formula & system & method & remark & log10 of the uptake rate on Ru(0001) over that on SiO2 (150 °C) & log10 of the uptake rate on Ru(0001) over that on SiO2 (250 °C) & log10 of the uptake rate on Ru(0001) over that on SiO2 (350 °C) \\
\hline
bare Ru(0001) surface relative to amorphous SiO2 with 4.1 OH nm⁻² & initial uptake of pentakis(dimethylamido)tantalum after the inhibitor acetylacetone (enol) (100 Pa; a full layer wherever it stays), precursor partial pressure 10 Pa & transition-state theory on r2SCAN+rVV10 (no better than guessing on published processes) & this method missed its lab check on sticking probabilities; first steps on ideal surfaces, not a film's selectivity; one patch of a glass that a learned potential made; the slab has a lower form; this approach missed its lab check on selectivity; uptake on Ru(0001) is rough & -9.8 & -9.9 & -10.0 \\